Pd8Rh (space group I4/mmm)
functional: DFT (PBEsol)
electronic density of states near the Fermi level (within about 0.2 eV): 2.136 states/eV per atom

BiAu2Pd2, (100)-oriented slab, ≈14-Å-thick layer, indices in the ordered crystal's lattice basis
functional: WC
electronic density of states near the Fermi level (within about 0.2 eV): 0.497 states/eV per atom

Au2Sb (space group P63/mmc)
functional: DFT (PBEsol)
electronic density of states near the Fermi level (within about 0.2 eV): 0.340 states/eV per atom

Sc2Rh4Pt2B (space group I4/mmm), (101) surface, 18.4 Å film
functional: hybrid DFT (HSE06)
electronic density of states near the Fermi level (within about 0.2 eV): 0.623 states/eV per atom